Task: estimate the r2SCAN+rVV10 result for Sr<sub>2</sub>PdAs<sub>2</sub> in C2/m.
Answer: permittivity at 633 nm (ε1) 10 and permittivity at 633 nm (ε2) 9.3

Q: What does r2SCAN give for Sc<sub>2</sub>Pt<sub>3</sub>Si<sub>5</sub> in Ibam?
A: The permittivity at 633 nm (ε1) is 5.8 and the permittivity at 633 nm (ε2) is 21.

Task: estimate the r2SCAN result for LaYRu<sub>2</sub>Si<sub>2</sub> in P4mm.
Answer: permittivity at 633 nm (ε1) 5.7 and permittivity at 633 nm (ε2) 16

Q: What does r2SCAN give for Y8Ge3PS4 in R-3m?
A: The permittivity at 633 nm (ε1) is 5.3 and the permittivity at 633 nm (ε2) is 9.7.

Task: estimate the r2SCAN result for SbP5 in P21/m.
Answer: permittivity at 633 nm (ε1) 19 and permittivity at 633 nm (ε2) 20

Q: What does r2SCAN give for Heusler ScPd<sub>2</sub>Sn?
A: The permittivity at 633 nm (ε1) is -5.5 and the permittivity at 633 nm (ε2) is 12.

Q: What does r2SCAN give for ScCoIrAl in F-43m?
A: The permittivity at 633 nm (ε1) is 0.73 and the permittivity at 633 nm (ε2) is 13.

Q: What does r2SCAN+rVV10 give for Ca<sub>2</sub>InBi<sub>6</sub> in C2/m?
A: The permittivity at 633 nm (ε1) is -12 and the permittivity at 633 nm (ε2) is 25.